DFT results

Formula; Space group; Functional; Largest principal Born effective charge of V [e]
trigonal V₂Al₄O₉; P-3c1, trigonal; derived from Berry phases for the Born charges (r2SCAN+U); 3.70